Calculated properties

With r2SCAN+rVV10, we obtain for Bi$_3$AsSe$_3$ in P2$_1$/m a density of 7.51 g/cm³ and a cohesion energy of 2.96 eV per atom.

With r2SCAN meta-GGA, we obtain for Tm$_2$SiO$_5$ in P-1 a density of 7.77 g/cm³ and a decomposition energy ΔE$_d$ (compound minus competing phases) of 21 meV per atom.

With r2SCAN meta-GGA, we obtain for Ag$_3$S$_2$O$_7$ in P-1 a density of 4.83 g/cm³, a decomposition energy ΔE$_d$ (compound minus competing phases) of 31 meV per atom and a cohesion energy of 3.85 eV per atom.

With r2SCAN+rVV10, we obtain for HgIn2S4 in Fd-3m a density of 5.74 g/cm³, a decomposition energy ΔE$_d$ (compound minus competing phases) of -32 meV per atom and a cohesion energy of 3.27 eV per atom. In experiments on it, the density is 5.79 g/cm³ (spinel, directly measured density).

With r2SCAN meta-GGA, we obtain for RuCa$_2$N$_2$ in I4/mmm a density of 4.36 g/cm³, a decomposition energy ΔE$_d$ (compound minus competing phases) of 109 meV per atom, a cohesion energy of 4.72 eV per atom and an electronic density of states at the Fermi level N(E$_F$) of 0.42 per eV per atom.

With r2SCAN meta-GGA, we obtain for Hf4Au3AlN2 in P-3m1 a density of 13.87 g/cm³, a decomposition energy ΔE$_d$ (compound minus competing phases) of 158 meV per atom, a cohesion energy of 5.86 eV per atom and an electronic density of states at the Fermi level N(E$_F$) of 0.42 per eV per atom.

Calculations on CsTiTaW7Si18N36 in P-6m2 with r2SCAN meta-GGA yield a density of 5.17 g/cm³, a cohesion energy of 6.23 eV per atom and an electronic density of states at the Fermi level N(E$_F$) of 0.088 per eV per atom.

Calculations on TlAgI2 in I4/mcm with r2SCAN meta-GGA yield a density of 6.83 g/cm³, a decomposition energy ΔE$_d$ (compound minus competing phases) of 3 meV per atom and a cohesion energy of 2.40 eV per atom.

With r2SCAN meta-GGA, we obtain for Zn$_2$Pd$_2$NiSr$_5$ in Cmc2$_1$ a density of 4.87 g/cm³, a cohesion energy of 2.83 eV per atom and an electronic density of states at the Fermi level N(E$_F$) of 0.51 per eV per atom.

With r2SCAN meta-GGA, we obtain for Sc2(CN2)3 in R-3c a density of 2.35 g/cm³, a decomposition energy ΔE$_d$ (compound minus competing phases) of -66 meV per atom and a cohesion energy of 6.29 eV per atom.

Calculations on Al$_4$Ca in I4/mmm with r2SCAN meta-GGA yield a density of 2.34 g/cm³, a decomposition energy ΔE$_d$ (compound minus competing phases) of 0 meV per atom, a cohesion energy of 3.51 eV per atom and an electronic density of states at the Fermi level N(E$_F$) of 0.28 per eV per atom. Measurements on Al4Ca (phase not stated) find a density of 2.33 g/cm³ (X-ray density).

Calculations on AgCaAsO$_4$ in Cmcm with r2SCAN meta-GGA yield a density of 4.91 g/cm³, a decomposition energy ΔE$_d$ (compound minus competing phases) of -5 meV per atom and a cohesion energy of 4.58 eV per atom.

With r2SCAN meta-GGA, we obtain for La$_2$C$_2$As in Cmmm a density of 5.47 g/cm³, a decomposition energy ΔE$_d$ (compound minus competing phases) of 73 meV per atom, a cohesion energy of 6.05 eV per atom and an electronic density of states at the Fermi level N(E$_F$) of 0.28 per eV per atom.

Calculations on PdBa$_2$F$_6$ in Cmce with r2SCAN+rVV10 yield a density of 5.68 g/cm³, a decomposition energy ΔE$_d$ (compound minus competing phases) of -4 meV per atom and a cohesion energy of 4.88 eV per atom.

Calculations on SnCoHo in Pnma with r2SCAN meta-GGA yield a density of 9.20 g/cm³, a decomposition energy ΔE$_d$ (compound minus competing phases) of 39 meV per atom and an electronic density of states at the Fermi level N(E$_F$) of 0.52 per eV per atom.

Calculations on RuO$_2$ in I4/m with r2SCAN meta-GGA yield a density of 5.60 g/cm³, a decomposition energy ΔE$_d$ (compound minus competing phases) of 138 meV per atom and a cohesion energy of 5.05 eV per atom. In experiments on RuO2 (P42/mnm), the cohesive energy is 5.02 eV per atom (heats of formation). In experiments on RuO2 (rutile, P42/mnm), the density is 6.97 g/cm³.

With r2SCAN+rVV10, we obtain for BiRu$_4$Zr$_3$ in R-3m a density of 10.57 g/cm³, a decomposition energy ΔE$_d$ (compound minus competing phases) of 55 meV per atom, a cohesion energy of 6.39 eV per atom and an electronic density of states at the Fermi level N(E$_F$) of 0.34 per eV per atom.

With r2SCAN meta-GGA, we obtain for PuNaO$_3$ in Pnma a density of 7.64 g/cm³, a decomposition energy ΔE$_d$ (compound minus competing phases) of 66 meV per atom and a cohesion energy of 5.30 eV per atom.

With r2SCAN meta-GGA, we obtain for La2Ta2O7Br2 in C2/m a density of 6.96 g/cm³ and a cohesion energy of 6.72 eV per atom.

Calculations on chalcopyrite CuBSe$_2$ with r2SCAN meta-GGA yield a density of 5.71 g/cm³, a decomposition energy ΔE$_d$ (compound minus competing phases) of 42 meV per atom and a cohesion energy of 3.97 eV per atom.

With r2SCAN meta-GGA, we obtain for PbSbF7 in P-1 a density of 6.06 g/cm³, a decomposition energy ΔE$_d$ (compound minus competing phases) of -27 meV per atom and a cohesion energy of 3.85 eV per atom.

Calculations on ReRu$_{11}$O$_{47}$Br in P1 with optB86b-vdW yield a density of 3.65 g/cm³ and a decomposition energy ΔE$_d$ (compound minus competing phases) of 32 meV per atom.

With r2SCAN meta-GGA, we obtain for AuBa$_2$N in R-3m a density of 7.15 g/cm³ and a cohesion energy of 3.75 eV per atom.

With r2SCAN+rVV10, we obtain for AuCu3-type Pd$_3$Lu a density of 12.55 g/cm³, a decomposition energy ΔE$_d$ (compound minus competing phases) of -161 meV per atom, a cohesion energy of 5.41 eV per atom and an electronic density of states at the Fermi level N(E$_F$) of 0.52 per eV per atom.

Calculations on Nb$_2$HfC$_3$ in Immm with r2SCAN meta-GGA yield a density of 9.54 g/cm³, a decomposition energy ΔE$_d$ (compound minus competing phases) of 3 meV per atom, a cohesion energy of 7.81 eV per atom and an electronic density of states at the Fermi level N(E$_F$) of 0.29 per eV per atom.

With r2SCAN meta-GGA, we obtain for Ir$_2$AlO$_6$ in Pbcn a density of 9.38 g/cm³, a decomposition energy ΔE$_d$ (compound minus competing phases) of 118 meV per atom, a cohesion energy of 5.34 eV per atom and an electronic density of states at the Fermi level N(E$_F$) of 0.38 per eV per atom.

With r2SCAN+D4, we obtain for Hf$_5$Sc$_4$Ge$_8$Se$_{24}$ in Cm a density of 5.77 g/cm³ and a decomposition energy ΔE$_d$ (compound minus competing phases) of 38 meV per atom.

Calculations on Sn$_2$Zr in Fddd with HSE06 hybrid DFT yield a density of 8.07 g/cm³ and a decomposition energy ΔE$_d$ (compound minus competing phases) of -72 meV per atom.

With HSEsol, we obtain for Mg16CuGe16Sb31 in P2 a density of 4.62 g/cm³ and a decomposition energy ΔE$_d$ (compound minus competing phases) of 117 meV per atom.

With r2SCAN meta-GGA, we obtain for NiTa3S6 in P6322 a density of 7.61 g/cm³, a decomposition energy ΔE$_d$ (compound minus competing phases) of -10 meV per atom, a cohesion energy of 5.78 eV per atom and an electronic density of states at the Fermi level N(E$_F$) of 0.25 per eV per atom.

With r2SCAN meta-GGA, we obtain for BeSr$_2$Si in R3m a density of 2.95 g/cm³, a decomposition energy ΔE$_d$ (compound minus competing phases) of 88 meV per atom, a cohesion energy of 3.28 eV per atom and an electronic density of states at the Fermi level N(E$_F$) of 0.26 per eV per atom.

With r2SCAN meta-GGA, we obtain for MoLiO$_3$ in R3c a density of 4.90 g/cm³, a decomposition energy ΔE$_d$ (compound minus competing phases) of 68 meV per atom, a cohesion energy of 5.34 eV per atom and an electronic density of states at the Fermi level N(E$_F$) of 0.29 per eV per atom.